With PBEsol, we obtain for La on C's site in 4H-SiC (space group P63mc) (4H polytype, hexagonal (h) C site, charge +3, La relaxed off the site) (remark: from a small supercell, whose images affect the defect strongly) a distance r(La–Si) to the 4th nearest Si (counting atoms neighbouring La or its site before relaxation) of 2.82 angstrom and a La–Si stretching force constant for the 4th nearest Si among the neighbors of La and of its initial site of 6.9 eV/Å².